Simulation summary

formula & symmetry & case & theory & remark & result \\
\hline
Heusler SnNi$_2$Sc & - & r2SCAN structure & HSE06 + Boltzmann transport with a constant relaxation time & the same calculation in r2SCAN missed its lab check on Hall coefficients for a constant mean free path & weak-field ordinary Hall coefficient at 295 K 3.48 ×10⁻¹⁰ m³/C \\
Sn$_2$Ni$_4$Sr & I4/mcm, No. 140 & r2SCAN structure & PBEsol + Boltzmann transport with a constant mean free path & the same calculation in r2SCAN missed its lab check & ordinary R$_H$ at 295 K (H ∥ a, low-field limit, negative if electron-like) -0.296 ×10⁻¹⁰ m³/C; weak-field ordinary Hall constant at 295 K for a c-axis field (positive if hole-like) -2.10 ×10⁻¹⁰ m³/C; ordinary Hall coefficient R$_0$ in the weak-field limit at 295 K, averaged over directions (negative for electron-like carriers) -0.897 ×10⁻¹⁰ m³/C \\
Al$_2$Sr$_3$Si$_2$ & Immm, No. 71 & r2SCAN structure, axes a < b < c & HSE06 + Boltzmann transport with a constant mean free path & the same calculation in r2SCAN missed its lab check; a component's sign depends on the scattering that is assumed; so anisotropic that a polycrystal's value can lie far from the mean & ordinary R$_H$ at 295 K (H ∥ a, low-field limit, negative if electron-like) -2.20 ×10⁻¹⁰ m³/C; 295 K ordinary Hall coeff. (low field, B along b, − for electrons, + for holes) 0.676 ×10⁻¹⁰ m³/C; weak-field ordinary Hall constant at 295 K for a c-axis field (positive if hole-like) 3.76 ×10⁻¹⁰ m³/C; ordinary Hall coefficient R$_0$ in the weak-field limit at 295 K, averaged over directions (negative for electron-like carriers) 0.743 ×10⁻¹⁰ m³/C \\
L12 LaPd3 & Pm-3m & r2SCAN structure & HSE06 + Boltzmann transport with a constant relaxation time & the same calculation in r2SCAN missed its lab check on Hall coefficients for a constant mean free path & weak-field ordinary Hall coefficient at 295 K 0.886 ×10⁻¹⁰ m³/C \\
PtLi$_2$H$_2$ & Immm, No. 71 & r2SCAN structure, axes a < b < c & r2SCAN + spin-orbit coupling + Boltzmann transport with a constant relaxation time & the same calculation in r2SCAN missed its lab check on Hall coefficients for a constant mean free path; the mean Hall coefficient's sign depends on the scattering that is assumed; so anisotropic that a polycrystal's value can lie far from the mean; numerically unsure, as it hardly conducts in one direction & ordinary R$_H$ at 295 K (H ∥ a, low-field limit, negative if electron-like) -0.243 ×10⁻¹⁰ m³/C; 295 K ordinary Hall coeff. (low field, B along b, − for electrons, + for holes) 6.32 ×10⁻¹⁰ m³/C; weak-field ordinary Hall constant at 295 K for a c-axis field (positive if hole-like) -0.557 ×10⁻¹⁰ m³/C; ordinary Hall coefficient R$_0$ in the weak-field limit at 295 K, averaged over directions (negative for electron-like carriers) 1.84 ×10⁻¹⁰ m³/C \\
Ir$_5$Mg$_2$SiB$_2$ & P4/mbm, No. 127 & r2SCAN structure & HSE06 + Boltzmann transport with a constant mean free path & the same calculation in r2SCAN missed its lab check; the mean Hall coefficient's sign depends on the scattering that is assumed; so anisotropic that a polycrystal's value can lie far from the mean & ordinary R$_H$ at 295 K (H ∥ a, low-field limit, negative if electron-like) 4.15 ×10⁻¹⁰ m³/C; weak-field ordinary Hall constant at 295 K for a c-axis field (positive if hole-like) -7.97 ×10⁻¹⁰ m³/C; ordinary Hall coefficient R$_0$ in the weak-field limit at 295 K, averaged over directions (negative for electron-like carriers) 0.109 ×10⁻¹⁰ m³/C \\
BaAu5 & P6/mmm & r2SCAN structure & LAK + Boltzmann transport with a constant relaxation time & the same calculation in r2SCAN missed its lab check on Hall coefficients for a constant mean free path; a component's sign depends on the scattering that is assumed; so anisotropic that a polycrystal's value can lie far from the mean & ordinary R$_H$ at 295 K (H ∥ a, low-field limit, negative if electron-like) -0.303 ×10⁻¹⁰ m³/C; weak-field ordinary Hall constant at 295 K for a c-axis field (positive if hole-like) -4.34 ×10⁻¹⁰ m³/C; ordinary Hall coefficient R$_0$ in the weak-field limit at 295 K, averaged over directions (negative for electron-like carriers) -1.65 ×10⁻¹⁰ m³/C \\
Pd$_2$SrSi$_2$ & I4/mmm, No. 139 & r2SCAN structure & r2SCAN + spin-orbit coupling + Boltzmann transport with a constant mean free path & the same calculation in r2SCAN missed its lab check; a component's sign depends on the scattering that is assumed & ordinary R$_H$ at 295 K (H ∥ a, low-field limit, negative if electron-like) 0.265 ×10⁻¹⁰ m³/C; weak-field ordinary Hall constant at 295 K for a c-axis field (positive if hole-like) 0.575 ×10⁻¹⁰ m³/C; ordinary Hall coefficient R$_0$ in the weak-field limit at 295 K, averaged over directions (negative for electron-like carriers) 0.368 ×10⁻¹⁰ m³/C \\
YB$_2$C$_2$ & P4/mbm, No. 127 & r2SCAN structure & r2SCAN + spin-orbit coupling + Boltzmann transport with a constant relaxation time & the same calculation in r2SCAN missed its lab check on Hall coefficients for a constant mean free path & ordinary R$_H$ at 295 K (H ∥ a, low-field limit, negative if electron-like) -2.43 ×10⁻¹⁰ m³/C; weak-field ordinary Hall constant at 295 K for a c-axis field (positive if hole-like) -2.95 ×10⁻¹⁰ m³/C; ordinary Hall coefficient R$_0$ in the weak-field limit at 295 K, averaged over directions (negative for electron-like carriers) -2.60 ×10⁻¹⁰ m³/C \\
h-zirconium ruthenium phosphide & - & r2SCAN structure & LAK + Boltzmann transport with a constant relaxation time & the same calculation in r2SCAN missed its lab check on Hall coefficients for a constant mean free path; a component's sign depends on the scattering that is assumed; so anisotropic that a polycrystal's value can lie far from the mean & ordinary R$_H$ at 295 K (H ∥ a, low-field limit, negative if electron-like) -0.204 ×10⁻¹⁰ m³/C; weak-field ordinary Hall constant at 295 K for a c-axis field (positive if hole-like) 16.9 ×10⁻¹⁰ m³/C; ordinary Hall coefficient R$_0$ in the weak-field limit at 295 K, averaged over directions (negative for electron-like carriers) 5.51 ×10⁻¹⁰ m³/C \\
Ni$_5$La$_2$C$_3$ & P4/mbm, No. 127 & r2SCAN structure & r2SCAN + Boltzmann transport with a constant relaxation time & this method missed its lab check on Hall coefficients for a constant mean free path & ordinary R$_H$ at 295 K (H ∥ a, low-field limit, negative if electron-like) 66.7 ×10⁻¹⁰ m³/C; weak-field ordinary Hall constant at 295 K for a c-axis field (positive if hole-like) 86.4 ×10⁻¹⁰ m³/C; ordinary Hall coefficient R$_0$ in the weak-field limit at 295 K, averaged over directions (negative for electron-like carriers) 73.3 ×10⁻¹⁰ m³/C \\
Nb2C & Pnma & r2SCAN structure, axes b < c < a & PBEsol + Boltzmann transport with a constant mean free path & the same calculation in r2SCAN missed its lab check & ordinary R$_H$ at 295 K (H ∥ a, low-field limit, negative if electron-like) -10.6 ×10⁻¹⁰ m³/C; 295 K ordinary Hall coeff. (low field, B along b, − for electrons, + for holes) -23.8 ×10⁻¹⁰ m³/C; weak-field ordinary Hall constant at 295 K for a c-axis field (positive if hole-like) -9.25 ×10⁻¹⁰ m³/C; ordinary Hall coefficient R$_0$ in the weak-field limit at 295 K, averaged over directions (negative for electron-like carriers) -14.6 ×10⁻¹⁰ m³/C \\
Ta$_3$SnS$_6$ & P6$_3$/mcm, No. 193 & r2SCAN structure & HSE06 + Boltzmann transport with a constant mean free path & the same calculation in r2SCAN missed its lab check; so anisotropic that a polycrystal's value can lie far from the mean & ordinary R$_H$ at 295 K (H ∥ a, low-field limit, negative if electron-like) 10.4 ×10⁻¹⁰ m³/C; weak-field ordinary Hall constant at 295 K for a c-axis field (positive if hole-like) 15.8 ×10⁻¹⁰ m³/C; ordinary Hall coefficient R$_0$ in the weak-field limit at 295 K, averaged over directions (negative for electron-like carriers) 12.2 ×10⁻¹⁰ m³/C \\
SnLa & Cmcm, No. 63 & r2SCAN structure, axes c < a < b & HSE06 + Boltzmann transport with a constant relaxation time & the same calculation in r2SCAN missed its lab check on Hall coefficients for a constant mean free path; so anisotropic that a polycrystal's value can lie far from the mean & ordinary R$_H$ at 295 K (H ∥ a, low-field limit, negative if electron-like) 1.17 ×10⁻¹⁰ m³/C; 295 K ordinary Hall coeff. (low field, B along b, − for electrons, + for holes) 11.0 ×10⁻¹⁰ m³/C; weak-field ordinary Hall constant at 295 K for a c-axis field (positive if hole-like) 6.97 ×10⁻¹⁰ m³/C; ordinary Hall coefficient R$_0$ in the weak-field limit at 295 K, averaged over directions (negative for electron-like carriers) 6.38 ×10⁻¹⁰ m³/C \\
cubic Laves phase Be$_2$Cu & - & r2SCAN structure & HSE06 + Boltzmann transport with a constant mean free path & the same calculation in r2SCAN missed its lab check; the mean Hall coefficient's sign depends on the scattering that is assumed & weak-field ordinary Hall coefficient at 295 K 0.369 ×10⁻¹⁰ m³/C \\
CsCl-type HgCa & - & r2SCAN structure & r2SCAN + Boltzmann transport with a constant relaxation time & this method missed its lab check on Hall coefficients for a constant mean free path; the mean Hall coefficient's sign depends on the scattering that is assumed & weak-field ordinary Hall coefficient at 295 K -0.149 ×10⁻¹⁰ m³/C \\
Al$_4$Zr$_3$C$_6$ & R$\bar{3}$m, No. 166 & r2SCAN structure & PBEsol + Boltzmann transport with a constant mean free path & the same calculation in r2SCAN missed its lab check; a component's sign depends on the scattering that is assumed; may not be converged; so anisotropic that a polycrystal's value can lie far from the mean & ordinary R$_H$ at 295 K (H ∥ a, low-field limit, negative if electron-like) 9.81 ×10⁻¹⁰ m³/C; weak-field ordinary Hall constant at 295 K for a c-axis field (positive if hole-like) 2.38 ×10⁻¹⁰ m³/C; ordinary Hall coefficient R$_0$ in the weak-field limit at 295 K, averaged over directions (negative for electron-like carriers) 7.33 ×10⁻¹⁰ m³/C \\
Al$_3$CuLa & I4mm, No. 107 & r2SCAN structure & LAK + Boltzmann transport with a constant relaxation time & the same calculation in r2SCAN missed its lab check on Hall coefficients for a constant mean free path & ordinary R$_H$ at 295 K (H ∥ a, low-field limit, negative if electron-like) 1.64 ×10⁻¹⁰ m³/C; weak-field ordinary Hall constant at 295 K for a c-axis field (positive if hole-like) 0.546 ×10⁻¹⁰ m³/C; ordinary Hall coefficient R$_0$ in the weak-field limit at 295 K, averaged over directions (negative for electron-like carriers) 1.27 ×10⁻¹⁰ m³/C \\
T2-V$_5$SiB$_2$ & - & r2SCAN structure & LAK + Boltzmann transport with a constant mean free path & the same calculation in r2SCAN missed its lab check & ordinary R$_H$ at 295 K (H ∥ a, low-field limit, negative if electron-like) 4.23 ×10⁻¹⁰ m³/C; weak-field ordinary Hall constant at 295 K for a c-axis field (positive if hole-like) 4.43 ×10⁻¹⁰ m³/C; ordinary Hall coefficient R$_0$ in the weak-field limit at 295 K, averaged over directions (negative for electron-like carriers) 4.30 ×10⁻¹⁰ m³/C \\
CrB-type scandium monosilicide & Cmcm, No. 63 & axes c < a < b & RPBE + Boltzmann transport with electron-phonon scattering & the same calculation in r2SCAN missed its lab check on Hall coefficients for a constant mean free path; so anisotropic that a polycrystal's value can lie far from the mean & ordinary R$_H$ at 295 K (H ∥ a, low-field limit, negative if electron-like) 0.454 ×10⁻¹⁰ m³/C; 295 K ordinary Hall coeff. (low field, B along b, − for electrons, + for holes) 2.29 ×10⁻¹⁰ m³/C; weak-field ordinary Hall constant at 295 K for a c-axis field (positive if hole-like) 9.65 ×10⁻¹⁰ m³/C; ordinary Hall coefficient R$_0$ in the weak-field limit at 295 K, averaged over directions (negative for electron-like carriers) 4.13 ×10⁻¹⁰ m³/C; phonon-limited Hall mobility at 295 K from direction-averaged transport coefficients 22 cm²/(V s) \\
alpha-zirconium diantimonide & - & r2SCAN structure, axes c < a < b & HSE06 + Boltzmann transport with a constant mean free path & the same calculation in r2SCAN missed its lab check; the mean Hall coefficient's sign depends on the scattering that is assumed; so anisotropic that a polycrystal's value can lie far from the mean & ordinary R$_H$ at 295 K (H ∥ a, low-field limit, negative if electron-like) 43.7 ×10⁻¹⁰ m³/C; 295 K ordinary Hall coeff. (low field, B along b, − for electrons, + for holes) 27.4 ×10⁻¹⁰ m³/C; weak-field ordinary Hall constant at 295 K for a c-axis field (positive if hole-like) -42.7 ×10⁻¹⁰ m³/C; ordinary Hall coefficient R$_0$ in the weak-field limit at 295 K, averaged over directions (negative for electron-like carriers) 9.50 ×10⁻¹⁰ m³/C \\
Ag$_2$Ca & Imma, No. 74 & r2SCAN structure, axes a < b < c & PBEsol + Boltzmann transport with a constant mean free path & the same calculation in r2SCAN missed its lab check & ordinary R$_H$ at 295 K (H ∥ a, low-field limit, negative if electron-like) -6.80 ×10⁻¹⁰ m³/C; 295 K ordinary Hall coeff. (low field, B along b, − for electrons, + for holes) -2.13 ×10⁻¹⁰ m³/C; weak-field ordinary Hall constant at 295 K for a c-axis field (positive if hole-like) -2.82 ×10⁻¹⁰ m³/C; ordinary Hall coefficient R$_0$ in the weak-field limit at 295 K, averaged over directions (negative for electron-like carriers) -3.92 ×10⁻¹⁰ m³/C \\
B31 rhodium silicide & - & r2SCAN structure, axes b < a < c & r2SCAN + spin-orbit coupling + Boltzmann transport with a constant relaxation time & the same calculation in r2SCAN missed its lab check on Hall coefficients for a constant mean free path; the mean Hall coefficient's sign depends on the scattering that is assumed; so anisotropic that a polycrystal's value can lie far from the mean & ordinary R$_H$ at 295 K (H ∥ a, low-field limit, negative if electron-like) 3.12 ×10⁻¹⁰ m³/C; 295 K ordinary Hall coeff. (low field, B along b, − for electrons, + for holes) 2.23 ×10⁻¹⁰ m³/C; weak-field ordinary Hall constant at 295 K for a c-axis field (positive if hole-like) 4.81 ×10⁻¹⁰ m³/C; ordinary Hall coefficient R$_0$ in the weak-field limit at 295 K, averaged over directions (negative for electron-like carriers) 3.39 ×10⁻¹⁰ m³/C \\
D019 MoRh3 & P63/mmc & - & r2SCAN + Boltzmann transport with electron-phonon scattering & this method missed its lab check on Hall coefficients for a constant mean free path & ordinary R$_H$ at 295 K (H ∥ a, low-field limit, negative if electron-like) 4.30 ×10⁻¹⁰ m³/C; weak-field ordinary Hall constant at 295 K for a c-axis field (positive if hole-like) 7.59 ×10⁻¹⁰ m³/C; ordinary Hall coefficient R$_0$ in the weak-field limit at 295 K, averaged over directions (negative for electron-like carriers) 5.40 ×10⁻¹⁰ m³/C; phonon-limited Hall mobility at 295 K from direction-averaged transport coefficients 28 cm²/(V s) \\
Pd5Pb3 & C2/c & r2SCAN structure, axes c < b < a & HSE06 + Boltzmann transport with a constant mean free path & the same calculation in r2SCAN missed its lab check & ordinary Hall coefficient R$_0$ in the weak-field limit at 295 K, averaged over directions (negative for electron-like carriers) -0.349 ×10⁻¹⁰ m³/C \\
Ru$_2$Si & Pnma, No. 62 & r2SCAN structure, axes b < a < c & r2SCAN + Boltzmann transport with a constant mean free path & this method missed its lab check; a component's sign depends on the scattering that is assumed & ordinary R$_H$ at 295 K (H ∥ a, low-field limit, negative if electron-like) 1.80 ×10⁻¹⁰ m³/C; 295 K ordinary Hall coeff. (low field, B along b, − for electrons, + for holes) 1.50 ×10⁻¹⁰ m³/C; weak-field ordinary Hall constant at 295 K for a c-axis field (positive if hole-like) -0.415 ×10⁻¹⁰ m³/C; ordinary Hall coefficient R$_0$ in the weak-field limit at 295 K, averaged over directions (negative for electron-like carriers) 0.964 ×10⁻¹⁰ m³/C \\
Zr2PbC & P63/mmc & r2SCAN structure & r2SCAN + spin-orbit coupling + Boltzmann transport with a constant relaxation time & the same calculation in r2SCAN missed its lab check on Hall coefficients for a constant mean free path; so anisotropic that a polycrystal's value can lie far from the mean & ordinary R$_H$ at 295 K (H ∥ a, low-field limit, negative if electron-like) -8.14 ×10⁻¹⁰ m³/C; weak-field ordinary Hall constant at 295 K for a c-axis field (positive if hole-like) -1.46 ×10⁻¹⁰ m³/C; ordinary Hall coefficient R$_0$ in the weak-field limit at 295 K, averaged over directions (negative for electron-like carriers) -5.92 ×10⁻¹⁰ m³/C \\
LuPdGa2 & Cmcm & r2SCAN structure, axes a < c < b & r2SCAN + spin-orbit coupling + Boltzmann transport with a constant relaxation time & the same calculation in r2SCAN missed its lab check on Hall coefficients for a constant mean free path & ordinary R$_H$ at 295 K (H ∥ a, low-field limit, negative if electron-like) 2.50 ×10⁻¹⁰ m³/C; 295 K ordinary Hall coeff. (low field, B along b, − for electrons, + for holes) 5.46 ×10⁻¹⁰ m³/C; weak-field ordinary Hall constant at 295 K for a c-axis field (positive if hole-like) 4.07 ×10⁻¹⁰ m³/C; ordinary Hall coefficient R$_0$ in the weak-field limit at 295 K, averaged over directions (negative for electron-like carriers) 4.01 ×10⁻¹⁰ m³/C \\
tetragonal dichromium boride & - & r2SCAN structure & r2SCAN + Boltzmann transport with a constant relaxation time & this method missed its lab check on Hall coefficients for a constant mean free path; the lattice has imaginary phonons at 295 K in one or more functionals; a component's sign depends on the scattering that is assumed; so anisotropic that a polycrystal's value can lie far from the mean & ordinary R$_H$ at 295 K (H ∥ a, low-field limit, negative if electron-like) -2.78 ×10⁻¹⁰ m³/C; weak-field ordinary Hall constant at 295 K for a c-axis field (positive if hole-like) -2.29 ×10⁻¹⁰ m³/C; ordinary Hall coefficient R$_0$ in the weak-field limit at 295 K, averaged over directions (negative for electron-like carriers) -2.62 ×10⁻¹⁰ m³/C \\
VCoB3 & Cmcm & r2SCAN structure, axes c < a < b & PBEsol + Boltzmann transport with a constant mean free path & the same calculation in r2SCAN missed its lab check; the mean Hall coefficient's sign depends on the scattering that is assumed; so anisotropic that a polycrystal's value can lie far from the mean & ordinary R$_H$ at 295 K (H ∥ a, low-field limit, negative if electron-like) -1.16 ×10⁻¹⁰ m³/C; 295 K ordinary Hall coeff. (low field, B along b, − for electrons, + for holes) -2.13 ×10⁻¹⁰ m³/C; weak-field ordinary Hall constant at 295 K for a c-axis field (positive if hole-like) 1.55 ×10⁻¹⁰ m³/C; ordinary Hall coefficient R$_0$ in the weak-field limit at 295 K, averaged over directions (negative for electron-like carriers) -0.577 ×10⁻¹⁰ m³/C \\
GaPt$_3$ & P4/mbm, No. 127 & r2SCAN structure & r2SCAN + spin-orbit coupling + Boltzmann transport with a constant relaxation time & the same calculation in r2SCAN missed its lab check on Hall coefficients for a constant mean free path; the mean Hall coefficient's sign depends on the scattering that is assumed & ordinary R$_H$ at 295 K (H ∥ a, low-field limit, negative if electron-like) 2.58 ×10⁻¹⁰ m³/C; weak-field ordinary Hall constant at 295 K for a c-axis field (positive if hole-like) 5.45 ×10⁻¹⁰ m³/C; ordinary Hall coefficient R$_0$ in the weak-field limit at 295 K, averaged over directions (negative for electron-like carriers) 3.53 ×10⁻¹⁰ m³/C \\
sodium thallide & Cmcm, No. 63 & r2SCAN structure, axes c < b < a & r2SCAN + Boltzmann transport with a constant relaxation time & this method missed its lab check on Hall coefficients for a constant mean free path; a component's sign depends on the scattering that is assumed; so anisotropic that a polycrystal's value can lie far from the mean & ordinary R$_H$ at 295 K (H ∥ a, low-field limit, negative if electron-like) -1.11 ×10⁻¹⁰ m³/C; 295 K ordinary Hall coeff. (low field, B along b, − for electrons, + for holes) -4.37 ×10⁻¹⁰ m³/C; weak-field ordinary Hall constant at 295 K for a c-axis field (positive if hole-like) -0.161 ×10⁻¹⁰ m³/C; ordinary Hall coefficient R$_0$ in the weak-field limit at 295 K, averaged over directions (negative for electron-like carriers) -1.88 ×10⁻¹⁰ m³/C \\